Calculated properties

Formula  Symmetry  System  Theory  Remark  Swap energy ΔE_swap for two nearby atoms [eV]
Y3Ru  Pnma  Ru and Y on each other's sites, charge: 0  r2SCAN meta-GGA  -  4.28
M-type gadolinium tantalate  -  Gd–Ta antisite pair, charge: 0  r2SCAN meta-GGA  -  2.78
Sr9Cu2Zn4O14  No. 12  Cu–Zn antisite pair, charge: 0  r2SCAN meta-GGA  -  1.71
Hf3TiO8  P-1  Hf and Ti on each other's sites, charge: 0  r2SCAN meta-GGA  -  -0.07
WAl12  No. 204  Al–W antisite pair, charge: 0  r2SCAN meta-GGA  -  1.82
Ba3Sc(CO3)F7  No. 63  Ba–Sc antisite pair, charge: 0  r2SCAN meta-GGA  -  2.48
tetragonal Ba2YCu3O6  -  Ba–Y antisite pair, charge: 0  r2SCAN meta-GGA  -  2.19
SrAl2Ge2  P-3m1  Al and Ge on each other's sites, charge: 0  r2SCAN meta-GGA  -  2.22
L21 Ni2VGa  -  Ni–V antisite pair, charge: 0  r2SCAN meta-GGA  -  0.26
CrCoRh6  No. 123  Co–Cr antisite pair, charge: 0  r2SCAN meta-GGA  -  0.30
Be2SeS  I-42d  S and Se on each other's sites, charge: 0  r2SCAN meta-GGA  -  0.05
foordite (tin niobate)  -  Nb–Sn antisite pair, charge: 0  r2SCAN meta-GGA  -  3.61
hexagonal YGaO3  No. 185  Ga–Y antisite pair, charge: 0  r2SCAN meta-GGA  -  1.63
Ti3O  P-31c  O and Ti on each other's sites, charge: 0  r2SCAN meta-GGA  ends as another defect, in which an exchanged atom lies far from the site that it was given  5.82
filled β-Mn-type Mo3Pd2N  -  Mo–Pd antisite pair, charge: 0  r2SCAN meta-GGA  -  2.09
ordered Mg0.5Zn0.5Se  No. 160  Mg–Zn antisite pair, charge: 0  r2SCAN+rVV10  -  -0.09
HfGeO4  I41/a  Ge and Hf on each other's sites, charge: 0  r2SCAN meta-GGA  -  2.85
Cu2Ge  P-62m  Cu and Ge on each other's sites, charge: 0  r2SCAN meta-GGA  -  0.49
VNi3Al2  No. 123  Al–V antisite pair, charge: 0  r2SCAN meta-GGA  -  0.26
SrZn2Sb2  No. 164  Sr–Zn antisite pair, charge: 0  r2SCAN+rVV10  ends as another defect, in which an exchanged atom lies far from the site that it was given  2.63
Sc3Mn2Ga9  Immm  Ga and Mn on each other's sites, charge: 0  r2SCAN meta-GGA  -  0.98
CeB2C2  No. 127  B–Ce antisite pair, charge: 0  r2SCAN meta-GGA  ends as another defect, in which an exchanged atom lies far from the site that it was given  9.43
κ-gallium oxide  No. 33  Ga–O antisite pair, charge: 0  r2SCAN meta-GGA  ends as another defect, in which an exchanged atom lies far from the site that it was given  9.32
Ba3In2P4  No. 15  Ba–In antisite pair, charge: 0  r2SCAN+rVV10  -  3.03
Ca3AlO  Pm-3m  Al and Ca on each other's sites, charge: 0  r2SCAN meta-GGA  -  3.17
Cr3Si-type V3Ge  -  Ge–V antisite pair, charge: 0  r2SCAN meta-GGA  -  1.31
AgVP2S6  No. 13  Ag–V antisite pair, charge: 0  r2SCAN+rVV10  -  0.63
Ca3IrO6  No. 148  Ca–Ir antisite pair, charge: 0  r2SCAN meta-GGA  -  4.89
CrNbF6  I4/mmm  Cr and Nb on each other's sites, charge: 0  r2SCAN+U  -  1.11
Nb3B3C  No. 63  B–Nb antisite pair, charge: 0  r2SCAN meta-GGA  -  9.99
A15 Mo3Si  Pm-3n  Mo and Si on each other's sites, charge: 0  r2SCAN meta-GGA  -  3.24
La3Mn2Sb3O14  No. 166  La–Mn antisite pair, charge: 0  r2SCAN+U  -  0.60